crystal; symmetry; system; functional; result
RuAl (ruthenium monoaluminide); Pm3̄m; substitutional-interstitial Mn-O pair (Mn on the Al site), CsCl prototype, 108-site cell, d = 3.38 Å, non-overlapping host neighbour shells, O neighbours: 2 Al + 2 Ru; r2SCAN meta-GGA; "excess relaxation volume of the pair over the two separated defects combined 0.1 Å^3; maximum host-atom displacement 0.32 Å; QTAIM atomic charge q(Mn) 0.70 e; closest Mn-Ru contact 2.55 Å; off-center displacement of Mn 0.04 Å; QTAIM atomic charge q(O) -1.42 e"
W (wolfram); Im3̄m; C_i-O_i defect pair, 108-site supercell, pair separation 2.24 Å, 1 common host neighbor, C coordinated by 4 W and O by 4 W; r2SCAN meta-GGA; "excess relaxation volume of the pair over the two separated defects combined -0.1 Å^3; maximum host-atom displacement 0.41 Å; QTAIM atomic charge q(C) -1.51 e; closest C-W contact 1.92 Å; QTAIM atomic charge q(O) -1.25 e; closest O-W contact 1.91 Å"